First-principles data

wurtzite zinc monoxide, niobium atom occupying a zinc lattice site (NbZn), charge +3, no free-carrier scattering, averaged over directions | HSE06 (partly with r2SCAN force constants) + T-matrix and Boltzmann transport (remark: the same calculation in r2SCAN missed its lab check on dopants that give free carriers; the defect's scattering is probably a little low; the change in the bonds probably reaches beyond the atoms calculated) | defect concentration at which κ_latt(300 K) is 10% below its defect-free value: 6.3e+18 cm⁻³ | defect concentration at which κ_latt(300 K) is 50% below its defect-free value: 1.1e+20 cm⁻³
a-InGaO (In:Ga = 3:1), O atom (bonded to 4 In; 3.80 Å from the defect) at an O vacancy (charge +2; the missing O was bonded to 4 In; nearest metals In at 2.4 Å, In at 2.5 Å, In at 2.6 Å, In at 3.1 Å and In at 3.2 Å) | LAK on r2SCAN geometries (remark: such values missed their lab check; a learned potential made the glass; includes a lasting rearrangement of the glass) | electric quadrupole coupling constant C_Q of the O-17 nucleus: -1.52 MHz